First-principles data

At the LDA level, Al5Pt4Mn (P4/mmm) shows a DOS within ~0.2 eV of EF of 0.522 states/eV per atom, a spin polarisation near the Fermi level of -16.42 % and a maximum site-projected spin moment of 1.875 μ_B.

According to PBEsol, CaNiSi3 (Cmmm) has a DOS within ~0.2 eV of EF of 0.320 states/eV per atom, a Voigt–Reuss–Hill shear modulus of 72.12 GPa, a polycrystalline Young's modulus (Hill) of 176.2 GPa, a polycrystalline Poisson's ratio ν (Hill average) of 0.222, a longitudinal sound velocity vl (polycrystalline) of 7.368 km s⁻¹ and a polycrystalline transverse sound velocity of 4.406 km s⁻¹.

According to BLYP, Pd3Tl2SeS (R3m) has a DOS within ~0.2 eV of EF of 0.553 states/eV per atom.

At the TPSS level, ZrNbC2 (P-6m2) (at 5 GPa) shows a DOS within ~0.2 eV of EF of 0.507 states/eV per atom and an average Fermi velocity of 4.435 10⁵ m/s.